Simulation summary

BaSrZr₂O₆ (Cmcm, No. 63) by GGA-PBE → E_form -3.3 eV/atom
BiGa2AlN4 (Pm) by PET-OMAD-S+D3(BJ) (machine-learned potential) → E_form -0.4 eV/atom
Ta₃Se₂S₄, sheet by GGA-PBE → E_form -1.0 eV/atom
Ca2ZrTiO6 (Pmm2) by GGA-PBE → E_form -3.2 eV/atom
γ′-Fe₄N by SevenNet-0 (machine-learned potential) → E_form 0.0 eV/atom; vs experimental value: formation enthalpy = -2.55 kcal/mol (298 K)
Mg₂SnGeO₆ (R3, No. 146) by revTPSS (remark: doubtful: it includes the strain energy of another functional's geometry) → E_form -2.2 eV/atom
CaTiO3 (P4mm) by GGA-PBEsol → E_form -3.2 eV/atom; vs experimental value: CaTiO3 (Pnma): formation enthalpy = -1660.6 kJ/mol (298 K)
SnGe₇SSe₇ (Pm, No. 6) by rVV10 → E_form -0.3 eV/atom
Nb₂MoGe₂Si₄ (Cm, No. 8) by GGA-PBEsol → E_form -0.5 eV/atom
Ca₂HfZrO₆ (Fm-3m, No. 225) by GGA-PBEsol → E_form -3.3 eV/atom
Ba₂ScTaO₆ (P4/mmm, No. 123), ordering with P4/mmm symmetry, 67% of pairs unlike by MACE-MPA-0+D3(BJ) (machine-learned potential) → E_form -3.4 eV/atom
InSc3O6 (Cm) by GGA-PBE → E_form -3.1 eV/atom
Al₂AsPO₈ (I-4, No. 82) by GGA-PBEsol → E_form -2.3 eV/atom
Ti₃WSi₈ (Amm2, No. 38) by SCAN (remark: doubtful: it includes the strain energy of another functional's geometry) → E_form -0.2 eV/atom
Ti₅Cr₂N₇ (C2/m, No. 12), ordering with C2/m symmetry, 48% of pairs unlike by SevenNet-0 (machine-learned potential) → E_form -1.4 eV/atom
NbW3S8 (P-6m2) by PBE+D3(BJ) → E_form -1.0 eV/atom
ScBa₂NbO₆ (P4/mmm, No. 123) by r²SCAN → E_form -3.4 eV/atom
YSc7N8 (P2/m) by GGA-PBEsol → E_form -2.1 eV/atom
Zr6AgGa2 (P-62m) by GGA-PBE → E_form -0.3 eV/atom
Hf4VC5 (I4/mmm) by GGA-PBEsol → E_form -0.8 eV/atom
Hf₂PtS₂Se₄ (P3m1, No. 156) by PET-OMAD-S (machine-learned potential) (remark: doubtful: it includes the strain energy of another functional's geometry) → E_form -1.1 eV/atom
TaWS₃Te (P3m1, No. 156) by DFT-LDA (remark: doubtful: it includes the strain energy of another functional's geometry) → E_form -0.9 eV/atom
Zn₃S₂Se (P31m, No. 157) by GGA-PBEsol → E_form -0.8 eV/atom
Ta₄FeTe₄Se₄ (F-43m, No. 216) by GGA-PBE (remark: not the ground state) → E_form -0.5 eV/atom